Formula & Symmetry & Case & Theory & Remark & Result \\
\hline
triclinic I2S2Ti & P-1, #2 & - & HSE06+D3 & - & theoretical lowest direct bandgap 1.800 eV \\
BeLa3CrS7 & P63 & neutral La vacancy, 24-atom cell, from the pure elements & MACE-MPA-0 (machine-learned potential) & not the ground state & ΔEf 7.8 eV \\
orthorhombic AgAuLa2Mg4 & Amm2, #38 & - & r2SCAN & - & near-Fermi-level density of states (DOS, window half-width ≈ 0.2 eV) 0.601 states/eV per atom \\
ZnN6 & C2 & Mg substituting for Zn, 1 in 6 & r2SCAN & - & substitution energy E_sub -2.2 eV \\